formula	space group	system	method	remark	result
clean InP(111)A-2×2	-	reaction Zn(CH3)2(g) → ZnCH3* + CH3* (dissociative adsorption; ZnCH3 goes to the P atom and CH3 to the In atom) at two bonded surface atoms (bare In and bare P), 1.80 nm² cell	rev-vdW-DF2//r²SCAN+rVV10	not checked against measurements	adsorption energy before reaction (negative if bound) -0.39 eV; reaction energy (from the separated reactants to the product) -1.45 eV
•Ga≡N3 defect near the interface of SiO2 on polar-face Al0.25Ga0.75N	-	0.6 Å into the Al0.25Ga0.75N from interface 1, the metal face, (0001), of Al0.25Ga0.75N against SiO2, total charge 0, reaction: Ga• + H2O → Ga-OH + H	DFT-r2SCAN	one path at one site in one model; the released atom ends up bonded, not free; more than one step, with one saddle converged; the products have a lower arrangement; not checked against measurements	reverse barrier 0.03 eV
bare, unpassivated (-111) surface of the monoclinic polymorph of HfO2	-	O atom (bonded to H and O; donating an H bond to O) of intact adsorbed H2O2, surface coverage 0.76 nm⁻²	HSE06 ΔSCF on r²SCAN+rVV10 geometries	not checked against measurements; at best metastable, as a reacted form is lower; less sure, as electrons probably drifted into a level that the hole pulls down	core-level O 1s binding-energy shift (relative to O bonded to H and O in gaseous H2O2) -2.60 eV
Mo_Si in TiSi(210) (Si/Ti-terminated, site depth 3.4 Å)	-	b < c < a setting	r²SCAN+rVV10 on rescaled rev-vdW-DF2 geometries	the same calculation in rev-vdW-DF2 missed its lab check on pure metals	substitution energy (Mo taken from solid Mo, Si returned to solid Si) 2.93 eV; segregation energy (from the like site 5.0 Å deep, negative if this site is favored) -0.07 eV
amorphous In-Ga-Zn oxide (In:Ga:Zn = 3:1:1)	-	O atom (bonded to 3 In; 3.75 Å from the defect) at an O vacancy (charge 0; the missing O was bonded to 4 In; nearest metals In at 1.8 Å, In at 2.1 Å, In at 2.4 Å, In at 2.6 Å and In at 3.8 Å)	LAK on r²SCAN geometries	such values missed their lab check; a learned potential made the glass	quadrupole coupling C_Q of ¹⁷O 4.86 MHz
reaction Ti(CH3)2Cp2* → Ti(CH3)Cp2* + CH3* on Si-terminated C54-TiSi2(111) precovered with 17.6 Ti per nm²	-	surface cell area 1.82 nm²	r²SCAN+rVV10//rev-vdW-DF2	the same calculation in rev-vdW-DF2 missed its lab check on clean surfaces' barriers; the program warned about an electronic state; it may split as it lands; a lower path, on which other bonds change too, may exist; only an estimate, as no saddle converged	activation barrier from the adsorbed reactant 0.45 eV
MoSi2	I4/mmm	vanadium replacing Si	optB86b-vdW on r²SCAN geometries	not checked against measurements; may not be converged with the cell's size	solution energy (against bulk V and bulk Si) 1.82 eV
bond-breaking step that turns adsorbed CH2 into adsorbed CH plus hydrogen adatom on Al/Ru-terminated RuAl(110)	-	-	optB88-vdW//rev-vdW-DF2	the same calculation in rev-vdW-DF2 missed its lab check	activation barrier from the adsorbed reactant 0.26 eV
unmodified α-Al2O3(0001) surface	-	etch step CH3Cl(g) → CH3 (on 1 O) + Cl (on 1 Al), with the surface's O-Al and O-Al formed (CH3Cl breaking its C-Cl bond), 1.37 nm² surface cell	transition-state theory on rev-vdW-DF2//r²SCAN+rVV10	not checked against measurements	log10 of the rate of crossing the barrier in s⁻¹ (from the gas at 1 Torr, per free site, 250 °C) -1.7; log10 of the rate of crossing the barrier in s⁻¹ (from the gas at 1 Torr, per free site, 600 °C) -0.4; log10 of the rate constant of crossing the barrier in s⁻¹ (from the adsorbed state, 25 °C) -6.2; log10 of the rate constant of crossing the barrier in s⁻¹ (from the adsorbed state, 250 °C) 1.5; log10 of the rate constant of crossing the barrier in s⁻¹ (from the adsorbed state, 600 °C) 5.7
a-In–Ga–Zn–O with cation ratio In:Ga:Zn = 5:1:6	-	O atom (bonded to 2 In and 2 Zn at 1.98 to 2.33 Å), non-defective cell, melt-quench realization 5	LAK on r²SCAN geometries	such values missed their lab check; a learned potential made the glass	quadrupole coupling C_Q of ¹⁷O 1.78 MHz
amorphous SiO2 layer on beta-Ga2O3(001)	-	O atom (bonded to 2 Si at 1.60 to 1.64 Å with an angle of 118°; 1.5 Å into the amorphous SiO2 from the interface) in a stack	r²SCAN ΔSCF on HSE06 geometries	atoms' shifts narrowly missed their lab check; one small model of the interface; includes this model's interface dipole	core-level O 1s binding-energy shift (relative to the mean line inside the β-Ga2O3) 0.86 eV
surface reaction CHCHCCH(O)CH2CH2CCH(ads) + O(ads) → CHCHCCH(O)CH2CH2CC(ads) + OH(ads) on Rh(100)	-	-	optB88-vdW//rev-vdW-DF2	not checked against measurements	reaction energy (each species adsorbed separately) -0.02 eV
Cl-covered Ge(001)-2×1	-	reaction Si2H6(g) + Cl* → SiH3* + SiH3Cl(g) (exchange with a surface group; the two bonds swap partners) at a surface Ge atom, 2.56 nm² cell	ωB97M-V//r²SCAN+rVV10	not checked against measurements	adsorption energy before reaction (negative if bound) -0.27 eV; reaction energy (from the separated reactants to the separated products) -0.88 eV; reaction energy (from the separated reactants to the adsorbed products, before desorption) -1.15 eV; desorption energy of the gaseous product 0.28 eV
2H-MoS2	-	nearest-neighbor Cl_S–Ta_Mo pair, 2H phase, at the experimental lattice parameters, q = 0	DFT-r2SCAN	such values missed their lab check, which had only other elements	initial-state S 2p binding-energy shift from the perfect crystal (mean over 2 atoms 4.1 Å from the defect's centre) 0.06 eV; initial-state Mo 3d binding-energy shift from the perfect crystal (mean over 2 atoms 4.1 Å from the defect's centre) -0.14 eV
a-In-Zn-O (cation ratio In:Zn = 1:3)	-	O atom (bonded to 1 In and 3 Zn; 2.85 Å from the defect) at an O vacancy with one H 3.7 Å away (charge -1; as H on metal; the missing O was bonded to 4 Zn; the metals nearest to the vacant site are Zn at 1.3 Å, Zn at 1.7 Å, Zn at 1.7 Å, Zn at 2.8 Å and In at 3.3 Å)	LAK on r²SCAN geometries	such values missed their lab check; a learned potential made the glass; it may ionize in a larger cell; metals trap two of the electrons, and in HSE06 such forms are almost never as stable as charge +1; includes a lasting rearrangement of the glass	quadrupole coupling C_Q of ¹⁷O 2.19 MHz
dissociation of adsorbed SiH2I2 into SiH2I* and I* on Si-terminated NbSi2(10-12) bearing 3.9 N(CH3)2 per nm²	-	surface cell area 1.53 nm²	optB88-vdW//rev-vdW-DF2	not checked against measurements; an adsorbed state may be short-lived; it may split as it lands; the layer rearranges into a higher form than its reference, and a lower one may exist	reaction energy (each species adsorbed separately) -0.77 eV
chlorine diffusing along a symmetric Σ3 (111)[1-10] tilt boundary in FCC copper	-	-	DFT-PBEsol	the same calculation in r2SCAN missed its lab check	energy of the substitutional Cl above the most stable state of Cl there 0.00 eV; energy of the pair of substitutional Cl and a vacancy on Cu sites above the most stable state of Cl there 0.46 eV
amorphous In-Ga-Zn oxide (In:Ga:Zn = 2:3:1)	-	O atom (bonded to 3 In and 1 Ga; 2.66 Å from the defect) at an O vacancy (charge +2; the missing O was bonded to 2 In and 2 Ga; nearest metals Ga at 2.4 Å, In at 2.5 Å, Ga at 2.6 Å, In at 2.9 Å and In at 3.6 Å)	HSE06 on r²SCAN geometries	such values missed their lab check; a learned potential made the glass	quadrupole coupling C_Q of ¹⁷O -1.90 MHz
wurtzite GaN	-	nearest-neighbor F_N–Li_Ga pair, charge +1, spin 1/2, about Cs symmetry, nucleus: N with 3 Ga at 1.94 to 1.95 Å and 1 Li at 2.37 Å, with the most spin	DFT-HSE06	-	principal ¹⁴N hyperfine value (smallest in size) -8.29 MHz; principal ¹⁴N hyperfine value (middle in size) -8.30 MHz; principal ¹⁴N hyperfine value (largest in size) 99.1 MHz; core-polarization part of the isotropic ¹⁴N hyperfine coupling -36.2 MHz
amorphous In-Ga oxide (In:Ga = 1:5)	-	nearest metal to an H on metal at interstitial H (charge -1)	HSE06 on r²SCAN geometries	such values missed their lab check; a learned potential made the glass; some sites include a lasting rearrangement of the glass; most sites probably have a lower form	size of the quadrupole coupling C_Q of ⁷¹Ga (mean over the 4 sites where it's bonded to 5 O and 1 H) 16.9 MHz
HfSiO4	I41/amd	nearest-neighbor N_O–Si_Hf pair, minimum-energy configuration at every charge state	DFT-HSE06	the supercell may bias an open shell's anisotropy; not checked against measurements	transition level above the valence band top at a hydrostatic volume change of -1.5% (0/-1) 2.610 eV; transition level above the valence band top at -2% biaxial strain in the (001) plane (0/-1) 2.775 eV; transition level above the valence band top at -1% strain under uniaxial stress along [100] in the most favourable orientation (0/-1) 2.542 eV
acetic acid adsorbed on 4H-SiC(000-1), with one H on each top C atom	-	coverage 1.02 per nm², intact	RPBE-D3//r²SCAN+rVV10	not checked against measurements	adsorption energy (negative if bound) -0.30 eV
diamond (C)	-	Pt_C, minimum-energy configuration at every charge state	DD-r²SCAN	-	relaxation volume (charge +1, Fermi level at the valence band top) 13.8 Å³; relaxation volume (charge +1, Fermi level at the conduction band bottom) 14.7 Å³; slope of the formation energy with tensile biaxial strain in the (001) plane (charge +1, Fermi level at the valence band top) -722 meV/%; slope of the formation energy with tensile strain under uniaxial stress along [110] (charge +1, Fermi level at the valence band top, minimum over orientations) -402 meV/%; slope of the formation energy with tensile strain under uniaxial stress along [110] (charge +1, Fermi level at the valence band top, maximum over orientations) -312 meV/%
reaction Ti(N(CH3)2)2Cl2* → Ti(N(CH3)2)Cl2* + N(CH3)2* on Al-terminated Al3Ti(110) precovered with 17.9 Ti per nm²	-	surface cell area 1.4 nm²	r²SCAN+rVV10//rev-vdW-DF2	the same calculation in rev-vdW-DF2 missed its lab check on clean surfaces' barriers; the surface itself rearranges; may include the slab's own magnetism; the program warned about an electronic state	energy of the transition state less that on the clean surface, both relative to the gas -4.33 eV